When the transition state of the gas-phase protolysis Rh(Me-amd)(CO)2 + PH3 → Rh(PH2)(CO)2 + HMe-amd (singlet path; HMe-amd: N,N'-dimethylacetamidine, Me-amd: N,N'-dimethylacetamidinate) is calculated with ωB97X-D3(BJ), the length of the breaking Rh–N bond is 2.09 Å, the breaking-bond Rh-N MBO is 0.39, the length of the breaking H–P bond is 1.53 Å, the breaking-bond H-P MBO is 0.77, the length of the developing rhodium–phosphorus bond is 2.32 Å and the Mayer bond order of the developing rhodium–phosphorus bond is 0.74.